Calculated properties

Formula, Functional, Remark, Result
"Ti/Ir(100), single adatom at a close-packed step", transition-state theory on PBEsol with r²SCAN+rVV10's prefactor, "the same calculation in r2SCAN+rVV10 missed its lab check on barriers; the prefactor is assumed, and may be tenfold off", "exchange-mediated step-descent rate per path, 25 °C 2.2e-13 s⁻¹; exchange-mediated step-descent rate per path, 100 °C 2.5e-08 s⁻¹; exchange-mediated step-descent rate per path, 250 °C 0.015 s⁻¹; exchange-mediated step-descent rate per path, 400 °C 24 s⁻¹"
isolated Bi atom adsorbed at the B-type ledge of Pd(111) (triangular microfacet geometry), transition-state theory on RPBE with PBEsol's prefactor, "the same calculation in r2SCAN+rVV10 missed its lab check on barriers; the slab's magnetism may be an artefact; the prefactor is assumed, and may be tenfold off; only a scale, as the barrier is under 3 kT", "exchange-mediated step-descent rate per path, 400 °C 1.2e+11 s⁻¹"
"Pd/Cu(100), single adatom at a close-packed step", transition-state theory on PBEsol with r²SCAN+rVV10's prefactor, "the same calculation in r2SCAN+rVV10 missed its lab check on barriers; the prefactor is assumed, and may be tenfold off", "exchange-mediated step-descent rate per path, 25 °C 20 s⁻¹; exchange-mediated step-descent rate per path, 100 °C 3500 s⁻¹; exchange-mediated step-descent rate per path, 250 °C 1.3e+06 s⁻¹; exchange-mediated step-descent rate per path, 400 °C 3.4e+07 s⁻¹"
"Mg/Al(100), single adatom at a close-packed step", transition-state theory on r²SCAN+rVV10, "this method missed its lab check on barriers; the prefactor is assumed, and may be tenfold off", "exchange-mediated step-descent rate per path, 25 °C 6400 s⁻¹; exchange-mediated step-descent rate per path, 100 °C 420000 s⁻¹; exchange-mediated step-descent rate per path, 250 °C 5e+07 s⁻¹; exchange-mediated step-descent rate per path, 400 °C 7.1e+08 s⁻¹"
a single Zr adatom at an A step (with a square microfacet) of Os(0001), transition-state theory on PBEsol with r²SCAN+rVV10's prefactor, "the same calculation in r2SCAN+rVV10 missed its lab check on barriers; the prefactor is assumed, and may be tenfold off", "exchange-mediated step-descent rate per path, 25 °C 9e-06 s⁻¹; exchange-mediated step-descent rate per path, 100 °C 0.029 s⁻¹; exchange-mediated step-descent rate per path, 250 °C 290 s⁻¹; exchange-mediated step-descent rate per path, 400 °C 48000 s⁻¹"
a single Mn adatom at an A step (with a square microfacet) of Ru(0001), transition-state theory on RPBE with PBEsol's prefactor, "the same calculation in r2SCAN+rVV10 missed its lab check on barriers; the prefactor is assumed, and may be tenfold off", "exchange-mediated step-descent rate per path, 25 °C 3.8 s⁻¹; exchange-mediated step-descent rate per path, 100 °C 890 s⁻¹; exchange-mediated step-descent rate per path, 250 °C 450000 s⁻¹; exchange-mediated step-descent rate per path, 400 °C 1.4e+07 s⁻¹"
"single molybdenum adatom at an A-type step, with its square microfacet, on Ag(111)", transition-state theory on r²SCAN+rVV10, "this method missed its lab check on barriers; the adatom is metastable, as it's lower once it enters or rearranges the surface; the prefactor is assumed, and may be tenfold off", "exchange-mediated step-descent rate per path, 25 °C 3e+07 s⁻¹; exchange-mediated step-descent rate per path, 100 °C 2.5e+08 s⁻¹; exchange-mediated step-descent rate per path, 250 °C 2.8e+09 s⁻¹; exchange-mediated step-descent rate per path, 400 °C 1.1e+10 s⁻¹"
isolated Zn atom adsorbed at the B-type ledge of Rh(111) (triangular microfacet geometry), transition-state theory on PBEsol, "the same calculation in r2SCAN+rVV10 missed its lab check on barriers; the prefactor is assumed, and may be tenfold off", "exchange-mediated step-descent rate per path, 25 °C 6.5 s⁻¹; exchange-mediated step-descent rate per path, 100 °C 1300 s⁻¹; exchange-mediated step-descent rate per path, 250 °C 560000 s⁻¹; exchange-mediated step-descent rate per path, 400 °C 1.6e+07 s⁻¹"
isolated Zn atom adsorbed at the B-type ledge of Ti(0001) (triangular microfacet geometry), transition-state theory on PBEsol, "the same calculation in r2SCAN+rVV10 missed its lab check on barriers; the prefactor is assumed, and may be tenfold off", "exchange-mediated step-descent rate per path, 25 °C 2.3e+07 s⁻¹; exchange-mediated step-descent rate per path, 100 °C 2.4e+08 s⁻¹; exchange-mediated step-descent rate per path, 250 °C 3.4e+09 s⁻¹; exchange-mediated step-descent rate per path, 400 °C 1.5e+10 s⁻¹"
"single platinum adatom at an A-type step, with its square microfacet, on Hf(0001)", transition-state theory on r²SCAN+rVV10 with PBEsol's prefactor, "this method missed its lab check on barriers; the program warned about an electronic state; the slab's magnetism may be an artefact; the prefactor is assumed, and may be tenfold off", "exchange-mediated step-descent rate per path, 25 °C 0.0019 s⁻¹; exchange-mediated step-descent rate per path, 100 °C 2.0 s⁻¹; exchange-mediated step-descent rate per path, 250 °C 5700 s⁻¹; exchange-mediated step-descent rate per path, 400 °C 460000 s⁻¹"
isolated W atom adsorbed at the B-type ledge of Re(0001) (triangular microfacet geometry), transition-state theory on RPBE with r²SCAN+rVV10's prefactor, "the same calculation in r2SCAN+rVV10 missed its lab check on barriers; the prefactor is assumed, and may be tenfold off", "exchange-mediated step-descent rate per path, 25 °C 0.0065 s⁻¹; exchange-mediated step-descent rate per path, 100 °C 5.4 s⁻¹; exchange-mediated step-descent rate per path, 250 °C 11000 s⁻¹; exchange-mediated step-descent rate per path, 400 °C 790000 s⁻¹"